Ag2P2O7 (C2/m); HSE06 (remark: doubtful: it includes the strain energy of another functional's geometry); formation energy per atom -1.5 eV per atom
Nb2TiTaC4 (P3m1); HSE06; formation energy per atom -0.2 eV per atom